First-principles data

When tetragonal PbCs₂Cl₅Br (No. 107) is calculated with r²SCAN+D3(BJ), the effective mass of electrons is 0.49 m0.

When Fe5Ge (P-3m1) is calculated with PET-OMat-S (machine-learned potential), the min. optical phonon freq. at Γ (imag. as negative) is 145.4 cm-1.

When cubic NiCr (No. 221) is calculated with DFT (PBEsol), the net magnetization is 0.00 Bohr magnetons per atom.

When monoclinic Sn₂Cd₃Se₂Te₃ (No. 12) is calculated with DFT (r2SCAN), the elastic Debye temperature θD is 198.1 K.

We ran r²SCAN+D3(BJ) on monoclinic C₇H₃F₂As (No. 11) and found that its calculated density is 1.922 g/cc, its mean nearest-neighbour distance is 1.256 Å, its lattice constant a is 3.869 Å, its b lattice parameter is 7.633 Å, its cell length c is 11.71 Å and its angle between the a and c axes of the conventional cell is 90.94 deg.

When CrAu2 (Pnma) is calculated with DFT (PBEsol) (remark: not the ground state), the aggregate compressional wave velocity VP is 3.601 km/s, the transverse wave speed cT in a polycrystalline solid is 1.660 km/s and the elastic Debye temperature θD is 219.7 K.

When Zr3PdNiCuAl3 (P-6) (+1.5% biaxial strain in the (11-20) plane) is calculated with hybrid DFT (HSE06), the density of states within about 0.2 eV of the Fermi energy is 0.427 states/eV per atom, the strain energy per atom is 4.709 meV atom⁻¹ and the direction-averaged in-plane stress σip (positive for tension) is 2.885 GPa.

We ran hybrid DFT (HSE06) on tetragonal CoAg₂SiTe₄ (No. 121) (+0.8% biaxial strain in the (001) plane) and found that its highest spin magnetic moment among all atomic sites is 2.507 Bohr magnetons.

We ran MACE-MPA-0 (machine-learned potential) on triclinic Cd₂Ba₇Li₂P₁₂O₄₀ (No. 2) and found that its min. optical phonon freq. at Γ (imag. as negative) is 37.67 cm-1.

When orthorhombic InAg₂SbSe₄ (No. 22) is calculated with MS-B86bl, the density of states within about 0.4 eV of the Fermi energy is 0.262 states/eV per atom.

We ran DFT (PBEsol) on monoclinic Ga₂AgCuW₄ (No. 6) (+1.5% biaxial strain in the (001) plane) and found that its density of states within about 0.2 eV of the Fermi energy is 0.474 states/eV per atom, its strain energy per atom is 6.981 meV atom⁻¹ and its direction-averaged in-plane stress σip (positive for tension) is 4.511 GPa.

We ran DFT (r2SCAN) on rhombohedral In₄Ca₃O₉ (No. 155) and found that its volume is 13.9 Å3/atom.

We ran PET-OMat-S (machine-learned potential) on MgZrNi2 (Fm-3m) and found that its volume is 15.2 Å3/atom.

We ran DFT (PBEsol) on tetragonal Pt₃Fe₅ (No. 119) (at 1.5 GPa) and found that its relative volume change is -0.739 %.

We ran TASK on kotulskite (PdTe) and found that its density of states within about 0.2 eV of the Fermi energy is 0.484 states/eV per atom and its mean carrier speed at the Fermi energy is 6.127 10⁵ m/s.

When Ag2CdSiSe2Te2 (Pm) is calculated with DFT (r2SCAN), the effective mass of electrons is 0.11 m0.